rev-vdW-DF2 predicts that the reaction CH3C(CH)(CH3)NH2* + O* → CH3C(C)(CH3)NH2* + OH* on Ru(0001) (remark: not checked against measurements) has a reaction energy with each species adsorbed separately of 0.17 eV. ωB97M-V//ωB97X-D3(BJ) gives removal of one neutral CO fragment from the free Ru(C2H4)(CO)2⁻ ion to leave Ru(C2H4)(CO)⁻ (remark: not checked against measurements) a D(0 K) of 2.14 eV. harmonic transition-state theory on rev-vdW-DF2 predicts that the reaction AlCl* + H* → Al* + HCl* on Mo(110) (remark: this method missed its lab check on barriers; a lower path, on which other bonds change too, may exist; a much lower path may exist) has a log10 of the forward rate constant in site⁻¹ s⁻¹ at 200 °C and unit coverages of -20.5, a log10 of the forward rate constant in site⁻¹ s⁻¹ at 300 °C and unit coverages of -14.3, a log10 of the forward rate constant in site⁻¹ s⁻¹ at 400 °C and unit coverages of -9.9 and a base-10 logarithm of the per-site reverse rate constant in s⁻¹ at 300 °C and unit coverages of 3.6. HSE06-D3(BJ)//r2SCAN+rVV10 gives the etch step (*O)SiF3 + CF2(g) → SiF3-CF2-*O (CF2 inserting into the Si-O back bond; once the site has reacted with 2 HF) on amorphous SiO2 surface with 4.1 OH nm⁻² (initial Si site coordination: 3 F at 1.56/1.57/1.57 Å + 1 O at 1.60 Å, A_cell = 1.45 nm²) (remark: not checked against measurements; one patch of a glass that a learned potential made; one site of one small amorphous model; the surface is metastable, as it has a lower form) an adsorption energy E_ads prior to reaction, with negative values for exothermic adsorption of -0.38 eV, an energy of reaction, separated reactants to product of -0.87 eV and a reaction energy from the separated reactants to the product, at the best site found of -0.93 eV. a collision-limit estimate on CCSD(T)//PBE0-D3(BJ) predicts that the gas-phase reaction TaF5(CO) → TaF5 + CO (remark: not checked against measurements; at the collision or kT/h limit) has a log10 of the upper-bound first-order rate constant (s⁻¹) in the high-pressure limit at 200 °C of 13.0. ωB97X-D3(BJ) gives the reactant complex of the gas-phase ligand exchange Co(tmeda)Cl2 + AlH3 → CoH(tmeda)Cl + AlH2Cl (quartet; tmeda: tetramethylethylenediamine) a ΔS(298 K, 1 bar) relative to separated reactants of -147.6 J/(mol K), a sum of Hirshfeld atomic charges Σq over the fragment from reactant 1 of 0.34 e and a sum of atomic spin populations over the first reactant of 2.99. RPBE//rev-vdW-DF2 predicts that the surface reaction WO2(CH3)Cl* + H* ⟶ WO2Cl* + CH4* on the W(110) slab (remark: this method puts whole depositions too far uphill) has a reaction energy with each species adsorbed separately of 0.11 eV. scalar-relativistic Hartree-Fock predicts that an isolated pair of neutral Ba and Pb atoms (lowest electronic state found, spin-unrestricted) (remark: unlike r2SCAN's) has a 2M_S at R = 0.7 Å of 4, a 2M_S at R = 0.8 Å of 6, a 2M_S at R = 2.4 Å of 2 and a 2M_S at R = 2.6 Å of 4. ωB97M-V without VV10//ωB97X-D3(BJ) gives gaseous BF3(py) (name: trifluoro(pyridine)boron) (remark: not checked against measurements) a static electronic polarizability (αxx + αyy + αzz)/3 of 11.6 Å3. r2SCAN+rVV10 predicts that the etch step (*Ge)2(*SiH)GeH + F(g) → (*Ge)2(*SiH)Ge• + HF(g) (F• taking H) on H-terminated Si0.5Ge0.5(100)-(2×1) with one H per dimer atom (simulation cell of 1.22 nm²) (remark: this method missed its lab check on barriers; no saddle was found; one random arrangement of the alloy; semilocal DFT tends to lower or remove radicals' barriers) has a reaction barrier relative to the initial structure of the pathway of 0.00 eV and an overall barrier height (greatest energy of any state above any preceding one, desorption steps included) of 0.25 eV. rev-vdW-DF2 gives atomic Br adsorbed on Si-terminated tetragonal MoSi2(112) (remark: this method missed its lab check on binding energies) a harmonic Gibbs free energy of adsorption at 10 Pa and 200 °C of -2.28 eV, a harmonic Gibbs free energy of adsorption at 10 Pa and 300 °C of -2.07 eV and a harmonic Gibbs free energy of adsorption at 10 Pa and 400 °C of -1.87 eV. RPBE + dilute-defect thermodynamics predicts that the calcium self-interstitial (Ca_i) in Al-Ca compound Al4Ca (space group I4/mmm) (remark: not checked against measurements) has an effective E_f of the defect in stoichiometric material at low T of 3.59 eV.